Q: What does r2SCAN on HSE06 geometries give for the (Nb_Hf–F_i) defect complex in monoclinic HfO2 (space group P2_1/c) (charge -2, spin 1, about C1 symmetry, nucleus: F with 3 Hf at 2.19 to 2.40 Å and 5 O at 2.28 to 2.51 Å, part of the defect, 3.26 Å from the atom with the most spin)?
A: The integrated spin magnetization in the atom's Voronoi volume is 0.007 electrons.